Calculations on YPbSbI2 in P-6m2 with rVV10 yield a lowest optical phonon at the zone centre (negative if imaginary) of -78.31 cm⁻¹.
Calculations on Co2Au in P6_3/mmc, no. 194 (under 6 GPa pressure) with PBEsol yield a lattice constant a of 4.172 Å, a lattice constant c of 5.021 Å, a density of 13.81 g/cm³ and a mean distance to the nearest neighbour of 2.443 Å.